Calculations on Ta2Pt9Al (P4/mmm) with r2SCAN meta-GGA yield a calculated band gap of 0.00 eV. Calculations on Rh2SnSb (Pmn21) with r2SCAN meta-GGA yield an electrons per atom (filled shells, Rh 4d) of 8.5, a band centre from the Fermi level (filled shells, Rh 4d) of -2.64 eV, an electrons per atom (filled shells, Sn 5s) of 1.4, a band centre from the Fermi level (filled shells, Sn 5s) of -7.71 eV, an electrons per atom (filled shells, Sn 5p) of 2.5 and a band centre from the Fermi level (filled shells, Sn 5p) of -3.40 eV. With r2SCAN meta-GGA, we obtain for the 119Sn nuclear gamma resonance (NGR) spectrum of La$_2$MgSnO$_6$ (R$\bar{3}$, #148) an isomer shift against CaSnO3 or SnO2 (Sn) of 0.10 mm/s, a quadrupole splitting (Sn) of -0.15 mm/s, a field gradient Vzz (Sn) of 1.83 ×10²¹ V/m² and a field gradient's asymmetry (Sn) of 0.00. Calculations on Ru2TaSn (I4/mmm) with r2SCAN meta-GGA yield a bulk modulus of 236 GPa. With r2SCAN meta-GGA, we obtain for CuHgCr$_4$S$_8$ (F$\bar{4}$3m, #216) an electrons per atom (filled shells, S 3p) of 4.7 and a band centre from the Fermi level (filled shells, S 3p) of -3.18 eV. With r2SCAN meta-GGA, we obtain for ScZrIr$_6$ (P4/mmm, #123) a resistivity times mean free path along worst axis of 8.59 ×10⁻¹⁶ Ω m². With r2SCAN meta-GGA, we obtain for SrPdGa$_2$Ge (Cmcm, #63) a states at the Fermi level of 0.29 per eV per atom. Calculations on EuMnSbF (P4/nmm) with r²SCAN+U yield a mean spins with what they induce (Eu) of 7 μB and a mean spins with what they induce (Mn) of 4.73 μB. Calculations on TaMn$_4$Zn (F$\bar{4}$3m, #216) with r2SCAN meta-GGA yield a colour CIELAB (L*) of 83, a colour CIELAB (a*) of 1, a colour CIELAB (b*) of 5 and a colour CIELAB (C*) of 5. Calculations on PdF2-type CoF$_2$ with r²SCAN+U yield a distance to the next valence band of its spin of 0.00 eV. With r2SCAN meta-GGA, we obtain for CaIrGe$_2$ (Cmcm, #63) a quadrupole coupling size (Ge) of 45.4 MHz and a highest NQR line (Ge) of 7.44 MHz. With HSE06 hybrid DFT, we obtain for Tl$_2$PbCrCl$_6$ (P$\bar{1}$, #2) a calculated least direct gap of 2.80 eV and a calculated band gap with spin-orbit coupling of 2.68 eV.